According to SCAN, a 2D sheet of TiSnS4 has a CBM depth below vacuum of 6.42 eV.

According to GGA-PBEsol, W3Mo4 (R3m) has an electronic density of states near the Fermi level (within about 0.2 eV) of 0.781 states/eV per atom.